{"formula": "tungsten mononitride (WN)", "sg": "Pm-3m", "case": "Br at a vacancy trap on the W sublattice, Br next to 3 W and 7 N, host N displaced off the lattice sites", "xc": "DFT-r2SCAN", "QTAIM atomic charge q(Br) [e]": -0.48, "bromine atomic volume V from Bader partitioning [Å3]": 18.4}
{"formula": "V_Ga near the a-Al2O3/a-InGaZnO4 interface", "case": "2.2 Å into the amorphous InGaZnO4 from interface 1", "xc": "DFT-r2SCAN", "remark": "one site in one model; a metastable level in HSE06; the glass itself may hold the carrier; an unsure charge correction; the same calculation in HSE06 missed its lab check", "ε(-1/-2) − E_VBM, a-InGaZnO4 [eV]": 1.13, "ε(-2/-3) − E_VBM, a-InGaZnO4 [eV]": 0.83}
{"formula": "dissociation of adsorbed C2H6 into C2H5* and H* on Al-terminated NiAl(100)", "xc": "RPBE//rev-vdW-DF2", "forward barrier E_a,fwd, referenced to the adsorbed reactant [eV]": 1.18, "transition-state level on the energy profile, with the gas-phase reactant as zero [eV]": 1.27}
{"formula": "gas-phase oxidative addition CuCp + SiH2Cl2 → CuH(SiHCl2)Cp", "xc": "transition-state theory with Eckart tunneling on PW6B95-D3(BJ)//ωB97X-D3(BJ)", "remark": "the same calculation in ωB97M-V missed its lab check on rates; part of the path wasn't followed, so the barrier may be higher; needs a change of spin, so may be far slower; may be far slower at low pressure; a path in another spin may be far faster", "log10(k_∞/cm³ molecule⁻¹ s⁻¹) at 100 °C on the triplet surface": -35.2, "log10(k_∞/cm³ molecule⁻¹ s⁻¹) at 200 °C on the triplet surface": -30.5, "log10(k_∞/cm³ molecule⁻¹ s⁻¹) at 300 °C on the triplet surface": -27.4, "log10(k_∞/cm³ molecule⁻¹ s⁻¹) at 400 °C on the triplet surface": -25.2}
{"formula": "adsorbed NH3 on the mixed Ru/Si-terminated (110) surface of CsCl-type RuSi with a precoverage of 10.3 Si atoms per nm²", "case": "0.97 nm² cell", "xc": "rev-vdW-DF2", "shortest N–Si bond length between adsorbate and surface [Å]": 2.01, "r_max(N–H), adsorbate-internal bonds [Å]": 1.04}
{"formula": "α-quartz SiO2", "sg": "P3221", "case": "F on O's site next to Zr on Si's site, charge 0, spin 1/2, about C1 symmetry, nucleus: Zr with 3 O at 1.92 to 1.95 Å and 1 F at 2.24 Å, part of the defect and with the most spin", "xc": "DFT-HSE06", "remark": "this charge is never the stable one", "spin density integrated over the atom's Voronoi cell [electrons]": 0.484, "s-orbital spin population in the atom's PAW sphere [electrons]": 0.077, "p-orbital spin population in the atom's PAW sphere [electrons]": 0.006, "d-projected spin magnetization within the atom's PAW sphere [electrons]": 0.255, "f component of the site's PAW-sphere spin magnetisation [electrons]": 0.001}
{"formula": "pre-reactive complex of the abstraction ZrF4 + GeH3 → ZrF3 + GeH3F in the gas phase", "case": "doublet", "xc": "PW6B95-D3(BJ)//ωB97X-D3(BJ)", "remark": "not checked against measurements", "enthalpy relative to the separated reactants at 298 K [kJ mol⁻¹]": -14.8}
{"formula": "vanadium mononitride (VN)", "sg": "P-6m2", "case": "rhodium dopant on a nitrogen site", "xc": "DFT-r2SCAN", "remark": "not checked against measurements; may not be converged with the cell's size", "E_sol(Rh) vs. bulk Rh and N2 [eV]": 9.35}
{"formula": "hydroxylated monoclinic ZrO2(-111), with 4.5 bridging OH per nm²", "case": "C atom (bonded to 3 H and Ga; C-Ga 1.98 Å) of intact adsorbed GaMe3, coverage 0.75 per nm²", "xc": "PBEsol ΔSCF on r²SCAN+rVV10 geometries", "remark": "not checked against measurements; a bond of the surface opens", "E_B(C 1s) − E_B(C 1s, C bonded to 3 H and Ga in gas-phase GaMe3) [eV]": -1.73}
{"formula": "aqueous species Pd(C2H7NO)2²⁺", "case": "square planar, singlet, ligand bound by 2 alcohol OH and 2 amine N, protonated at coordinated alcohol O ×2; ligand, in any protonation state: ethanolamine", "xc": "B3LYP-D4/C-PCM with 12 explicit outer waters", "average Pd–N(amine) bond length [Å]": 2.018, "mean Pd–OH bond length to the ligand's alcohol group [Å]": 2.091, "number of hydrogen bonds accepted from the solute by outer-shell water molecules": 6, "number of H-bonds accepted by the solute from the outer waters": 1}
{"formula": "gas-phase ligand exchange between SnCl2 and SiH2I2 to form SnClI and SiH2ClI", "xc": "PBE0-D3(BJ)//ωB97X-D3(BJ)", "remark": "not checked against measurements", "heat of reaction ΔH at 298 K [kJ mol⁻¹]": -26.4}
{"formula": "amorphous multicomponent oxide with In, Ga and Zn cations in a mole ratio of 2:1:3", "case": "O atom (bonded to 4 Zn; 3.77 Å from the defect) at interstitial H (charge +1; as a hydroxyl; nearest metals Zn at 2.5 Å, Zn at 2.5 Å, Zn at 2.6 Å, In at 2.7 Å and In at 3.2 Å)", "xc": "DFT-r2SCAN", "remark": "such values missed their lab check; a learned potential made the glass; includes a lasting rearrangement of the glass", "oxygen-17 quadrupolar coupling C_Q [MHz]": 1.36, "electric-field-gradient (EFG) asymmetry η": 0.71}
{"formula": "gaseous V(NtBu)H3", "case": "name: (tert-butylimido)trihydridovanadium", "xc": "binary-encounter-Bethe (BEB) theory on Hartree-Fock orbitals with an ωB97M-V threshold", "remark": "not checked against measurements; its ionization threshold is unsure", "total EI cross section (70 eV) [Å²]": 16.9, "total EI cross section (100 eV) [Å²]": 16.6, "total EI cross section (200 eV) [Å²]": 13.3, "total EI cross section (500 eV) [Å²]": 7.91, "total EI cross section (1000 eV) [Å²]": 4.82}
{"formula": "corundum (aluminum oxide)", "case": "tantalum dopant on an aluminum site, charge -3, spin 1/2, about C1 symmetry, nucleus: Al with 3 O at 1.83 to 1.93 Å, 2.54 Å from the atom with the most spin", "xc": "DFT-HSE06", "remark": "this charge is never the stable one", "quadrupole coupling constant C_Q(²⁷Al) [MHz]": 11.3, "EFG asymmetry (V_xx − V_yy)/V_zz": 0.20, "spin density integrated over the atom's Voronoi cell [electrons]": -0.001, "s-orbital spin population in the atom's PAW sphere [electrons]": -0.002, "p-orbital spin population in the atom's PAW sphere [electrons]": -0.002}
{"formula": "near-interface V_O for SiO2 on the polar c-plane faces of 4H-SiC", "case": "3.1 Å into the amorphous SiO2 from interface 1, the Si face, (0001), of 4H-SiC against SiO2, total charge 0, reaction: Si-Si + NH3 → Si-NH2 + H-Si", "xc": "RPBE", "remark": "one path at one site in one model; the bonds that change differ from those named; an end point may not be fully relaxed; the products have a lower arrangement; not checked against measurements", "barrier height for the reverse reaction [eV]": 1.99}
{"formula": "bare RuAl(110)", "case": "ordered monolayer of the phosphonic acid C6H6F9O3P (R-PO(OH)2 → RPO3H* + ½ H2, R = 1H,1H,2H,2H-perfluorohexyl), 2.66 molecules per nm², 1 per cell", "xc": "rev-vdW-DF2", "remark": "not checked against measurements; r2SCAN+rVV10's magnetism here may be an artefact", "monolayer formation energy per molecule from the uncoated substrate and the vapor (negative values favorable) [eV]": -2.21, "grafting energy per unit area from the vapour onto the ungrafted surface (negative = favourable) [eV/nm²]": -5.9, "work function Φ of the uncoated substrate [eV]": 4.95}